Computed values

Calculations on LaHgHfAs3 in P21/m, No. 11 with PBEsol yield a DOS near EF (about ±0.4 eV) of 0.294 states/eV per atom.
Calculations on MgIn2 in Cmmm, No. 65 with PBEsol yield a DOS near EF (about ±0.4 eV) of 0.407 states/eV per atom, an ω_max(Γ) of the simulation cell of 233.4 cm-1, a direction-averaged ωp of 9.580 eV and a ρ0λ averaged over transport directions of 7.789 10⁻¹⁶ Ω m².
With HSE06, we obtain for Ti3Mo2Si3C8 in P3m1, No. 156 a DOS near EF (about ±0.4 eV) of 0.236 states/eV per atom.
Calculations on V2Mn3 in Fmmm, No. 69 with r2SCAN yield a DOS near EF (about ±0.4 eV) of 0.916 states/eV per atom.
With SCAN+rVV10, we obtain for Be4TeO3 in P-43m, No. 215 a DOS near EF (about ±0.4 eV) of 0.112 states/eV per atom.
Calculations on Y3AgZn2 in P4/mmm, No. 123 with r2SCAN yield a DOS near EF (about ±0.4 eV) of 0.744 states/eV per atom.
With PBEsol, we obtain for Zr4Nb4AlGa3 in Amm2 a DOS near EF (about ±0.4 eV) of 0.780 states/eV per atom and an ω_max(Γ) of the simulation cell of 338.7 cm-1.
With PBEsol, we obtain for CaYIr4 in F-43m, No. 216 a DOS near EF (about ±0.4 eV) of 0.785 states/eV per atom.